Computed values

CrAsO4 (space group I41md), start: HSE06 by DFT (HSE06) => HSE06 starting-point band gap for G0W0 2.10 eV